Calculations on a coherent epitaxial Ni film on Pt(110) (3 monolayers) with r2SCAN+rVV10 (remark: the slab's magnetism may be an artefact; two layers have merged into one denser, buckled layer) yield a work function of 4.88 eV, a shortest bond from the contact layer to a substrate Pt atom of 2.48 Å, an average Bader charge of the first-layer atoms of 0.25 e, a size of the outermost atomic layer's Hirshfeld spin moment, per atom of 0.94 Bohr magnetons and a top-layer d-band center, εd − EF of -1.75 eV.

Calculations on the reaction C6H5S* + H2O → PhSH + OH* at a full inhibitor layer of benzenethiol (bound by PhSH + OH* → C6H5S* + H2O; 4.2 per nm²) on amorphous HfO2 with 6.7 OH per nm² (1.19 nm² cell, gas at 10 Pa) with transition-state theory on rev-vdW-DF2//r2SCAN+rVV10 (remark: r2SCAN+rVV10 missed its lab check on layers' densities and losses; a higher saddle may lie on the way; an unconfirmed saddle; one patch of a glass that a learned potential made; the top comes before the co-reactant splits; with estimated vibrations) yield an Arrhenius activation energy Ea with the adsorbed state as initial state, T = 250 °C of 1.30 eV, a log k (base 10, k in s⁻¹) for the surface reaction from the adsorbed state at 250 °C of 2.7, a log10 of the backward rate constant (s⁻¹) at 250 °C of 3.3 and a base-10 logarithm of the reactive sticking coefficient, 250 °C of -5.4.